Simulation summary

formula; case; functional; remark; binding energy (positive if bound) relative to 2 separate atoms of interstitial F 3.4 Å into the monoclinic HfO2 (Fermi level at the CBM of monoclinic HfO2) [eV]
O vacancy with 2 added F atoms near the monoclinic HfO2(001)/amorphous SiO2 interface; 1.5 Å into the monoclinic HfO2 from interface 1; r2SCAN; "one site in one model; not checked against measurements"; 2.69